| Compound | Case | Method | Remark | Result |
|---|---|---|---|---|
| V_O defect in the TiN(001)–a-Al2O3–TiN(001) sandwich | 5.4 Å from the electrode's outer plane at interface 1, in the amorphous Al2O3, at a site bonded to 3 Al, 8.6×10¹³ per cm² | LAK | one site in one model | q at E_F of the electrode 0.00 e; number of electrons donated to the metal gate by the defect, Bader partitioning -0.03 |
| an O vacancy in a stack of monoclinic HfO2(010) between Mo(110) electrodes | 7.1 Å from the electrode's outer plane at interface 2, in the monoclinic HfO2, at a site bonded to 3 Hf, 9.4×10¹³ per cm² | HSE06 | one site in one model | q at E_F of the electrode 0.00 e; number of electrons donated to the metal gate by the defect, Bader partitioning 0.01; shortest distance between Hf atoms across the vacancy 3.31 Å |
| vacant O site in a stack of non-crystalline HfO2 between TiN(001) contacts with 5.2×10¹⁴ more O atoms per cm² | 8.0 Å from the electrode's outer plane at interface 2, in the amorphous HfO2, at a site bonded to 4 Hf, 8.6×10¹³ per cm² | LAK | one site in one model; only metastable here | q at E_F of the electrode 2 e; number of electrons donated to the metal gate by the defect, Bader partitioning 0.69 |
| H on O's site in a stack of monoclinic HfO2(001) between Ti3AlC(001) electrodes | 8.7 Å from the electrode's outer plane at interface 1, in the monoclinic HfO2, at a site bonded to 3 Hf, 7.5×10¹³ per cm² | HSE06 | one site in one model; run without spin | q at E_F of the electrode 1 e; number of electrons donated to the metal gate by the defect, Bader partitioning 0.15; d_min of the H atom (bond to Hf) 2.13 Å; atoms-in-molecules (AIM) net charge on the hydrogen atom -0.64 e |